First-principles data

crystal, symmetry, system, method, remark, isotropic ¹⁹⁷Au hyperfine coupling a [MHz], axial ¹⁹⁷Au hyperfine coupling b (A∥ = a + 2b) [MHz]
α-quartz SiO2, P3221, "Au interstitial, charge +2, spin 1/2, about C2 symmetry, nucleus: Au with 2 O at 2.04 Å, part of the defect and with the most spin", HSE, "transition-metal guests' couplings missed their lab check; the orbital term is left out, and may be large", 368, 24.3
monoclinic HfO2, P21/c, "Au atom occupying a Hf lattice site, charge 0, spin 1/2, about C1 symmetry, nucleus: Au with 4 O at 1.94 to 2.01 Å, part of the defect, 3.01 Å from the atom with the most spin", DD-PBE0 on HSE06 geometries, transition-metal guests' couplings missed their lab check; this charge is never the stable one, 1.69, 0.50
Si, -, "H interstitial adjacent to an Au substitutional, charge 0, spin 1, about Cs symmetry, nucleus: Au with 1 H at 1.71 Å and 4 Si at 2.36 to 2.55 Å, part of the defect and with the most spin", HSE, "transition-metal guests' couplings missed their lab check; the ground state is unsure; the orbital term is left out, and may be large", -32.1, -9.04
β-Si3N4, -, "Au atom occupying a Si lattice site, charge 0, spin 1/2, about C1 symmetry, nucleus: Au with 4 N at 1.95 to 2.14 Å, part of the defect, 2.14 Å from the atom with the most spin", DD-PBE0 on HSE06 geometries, "transition-metal guests' couplings missed their lab check; the ground state is unsure; the orbital term is left out, and may be large", -125, 17.9
ZnO, -, "Au atom occupying a Zn lattice site, charge 0, spin 1/2, about Cs symmetry, nucleus: Au with 3 O at 2.04 to 2.25 Å, part of the defect and with the most spin", r2SCAN on HSE06 geometries, "transition-metal guests' couplings missed their lab check; the orbital term is left out, and may be large", 200, -15.7